Simulation summary

crystal & space group & case & method & remark & formation enthalpy [eV atom⁻¹] \\
\hline
monoclinic Na₂YLaO₄ & P2/m, #10 & - & LDA & doubtful: it includes the strain energy of another functional's geometry & -2.97 \\
monoclinic ScInCS & P2/m, #10 & - & LDA & doubtful: it includes the strain energy of another functional's geometry & -0.51 \\
tetragonal Cu₂ZnZrSe₄ & I-42m, #121 & - & SCAN+rVV10 & doubtful: it includes the strain energy of another functional's geometry & -0.70 \\
orthorhombic Ti₂Cu₃Ga & Cmmm, #65 & - & BLYP & doubtful: it includes the strain energy of another functional's geometry & -0.03 \\
Ce2GaAl4Si & Amm2 & - & MS-B86bl & - & -0.44 \\
Mo6Co7 & R-3m & - & HSE06 & - & 0.13 \\
cubic NaAu₃MnTe₄ & P-43m, #215 & - & LDA & doubtful: it includes the strain energy of another functional's geometry & -0.04 \\
cubic FeIr₂Ge & Fm-3m, #225 & - & r2SCAN & - & -0.06 \\
orthorhombic CrBrI₂ & Ama2, #40 & - & SevenNet-l3i5 (machine-learned potential) & not the ground state; doubtful: it includes the strain energy of another functional's geometry & -0.61 \\
PdSnSe4 & C2/m & started as P-1 & rVV10 & - & -0.29 \\
triclinic Ag₄Al₅ & P-1, #2 & - & MACE-MPA-0 (machine-learned potential) & - & -0.04 \\
trigonal SnMg₅Se₄Te₂ & P3m1, #156 & - & LDA & doubtful: it includes the strain energy of another functional's geometry & -0.89 \\
tetragonal YZr₄TiGe₄ & P4/m, #83 & - & PBEsol & - & -0.81 \\
trigonal LaRuSbO₆ & P312, #149 & - & PBEsol & - & -1.98 \\
tetragonal Li₅PTe & P4/mmm, #123 & - & MS2 & - & -0.82 \\
orthorhombic La₃Li₂Sn₂ & Immm, #71 & - & PBEsol & - & -0.49 \\